Q: What does DFT (PBE) give for GeCSi₆ (space group Pm) ((001) biaxial strain, ε = -1.5%)?
A: The lattice constant a is 6.009 Å, the lattice constant b is 3.608 Å, the lattice constant c is 6.498 Å, the density is 2.984 g/cm³, the mean distance to the nearest neighbour is 2.150 Å and the shortest distance from Ge to its first shell of neighbours is 2.078 Å.